Simulation summary

PET-OMat-S (machine-learned potential) gives Ge3C [P3m1, trigonal] an enthalpy of formation of 0.56 eV atom⁻¹.
PBE gives BaMn2As2 [I4/mmm] (at 20 GPa) a net magnetic moment μ of 0.67 μB/atom.
PBE predicts that a sheet of Hf2N2IBr (remark: doubtful) has an E_vac − E_CBM of 4.36 eV.
optB88-vdW predicts that Zn2MgO3 [Cc, monoclinic] has a hole effective mass mh* harmonically averaged over directions of 0.767 mₑ.
PBE+D3(BJ) gives Fe4SeTe3 [P4mm] (-1.5% uniaxial strain along [100]) an atomic volume of 19.5 Å³ per atom.
PET-OMat-S (machine-learned potential) gives Ba3SnTi2O9 [P4/mmm] (at 4 GPa) an atomic volume of 13.3 Å³ per atom.
PBE gives SrPbZrTiO6 [F-43m] (remark: doubtful) an average electron effective mass of 0.69 mₑ.
GFN1-xTB (tight binding) predicts that Ge3Si [P-4m2] (-1.5% uniaxial strain along [100]) has an atomic volume of 23.6 Å³ per atom.
PBE gives In2ClI [P4/mmm] a B0 of 16 GPa.
HSE06 predicts that In3P2As [I-4m2, tetragonal] has a calculated E_gap of 1.02 eV.
PBEsol gives cubic perovskite MoPbO3 (with the lattice vectors of BaMoO3) a DOS near EF (about ±0.2 eV) of 0.442 states/eV per atom.
PET-OMat-S (machine-learned potential) predicts that FeCoMn2 [F-43m] has an enthalpy of formation of 0.04 eV atom⁻¹.
PET-MAD-S 1.6 (machine-learned potential) gives TiWO4 [I-4m2, tetragonal] (biaxially strained by +2% in the (001) plane) an atomic volume of 11.4 Å³ per atom.
PET-OMat-S (machine-learned potential) predicts that IrNi2PtGe2Si2 [Pm, monoclinic] has a polycrystalline shear modulus in the Voigt-Reuss-Hill approximation of 67.79 GPa, an E_Hill of 178.2 GPa, a Voigt-Reuss-Hill Poisson ratio ν_VRH of 0.314, an isotropic aggregate VP of 4.941 km s⁻¹, a transverse acoustic velocity vT in polycrystalline form of 2.573 km s⁻¹ and a θD from the mean sound velocity of 353.0 K.
PBE predicts that Ni4DyAs2 [P42/mnm, tetragonal] has a lattice parameter a of 7.229 Å and a c-axis length of 3.780 Å. Experiment gives it a = 7.239, c = 3.76 Å (Fe4ZrSi2 type).
r²SCAN predicts that Ti2YLuO6 [P4/mmm, tetragonal] has an enthalpy of formation of -3.17 eV atom⁻¹.
r²SCAN predicts that FeSb2 [I4/mcm] has a net magnetic moment μ of 0.00 μB/atom.
PBE predicts that Al2GeSiO7 [Cm, monoclinic] (remark: doubtful) has a hole effective mass mh* harmonically averaged over directions of 1.957 mₑ.
rev-vdW-DF2 predicts that Ge2SbAsTe5 [P3m1, trigonal] (biaxially strained by -0.8% in the (0001) plane) has a lattice parameter a of 4.179 Å, a c-axis length of 17.02 Å, a density ρ of 6.320 g cm⁻³, a mean nearest-neighbour distance of 2.948 Å, a shortest bond length from Sb to its first coordination sphere of 2.997 Å and a maximum first-shell Sb–neighbour separation r_max of 3.173 Å.
PBE gives Ga3In2AsN4 [P1, triclinic] (uniaxial [001] strain of +1.6%) a calculated lowest direct bandgap of 0.260 eV.
PBEsol predicts that AuInO [Cmme, orthorhombic] (at 9 GPa) has a lattice parameter a of 6.088 Å, a b of 8.567 Å, a c-axis length of 3.889 Å, a density ρ of 10.73 g cm⁻³ and a mean nearest-neighbour distance of 2.100 Å.
HSEsol gives a two-dimensional (2D) nanosheet of InSbSeTe2 (strained +1% along both in-plane axes) (remark: doubtful) an ionization potential (IP) of 5.97 eV.
r²SCAN predicts that L1₂-ordered AgPt3 (biaxially strained by +1.5% in the (110) plane) has a calculated E_gap of 0.00 eV.
LAK gives GaInSc2O6 [P-3m1, trigonal] (uniaxial [11-20] strain of +3%) a calculated lowest direct bandgap of 2.719 eV.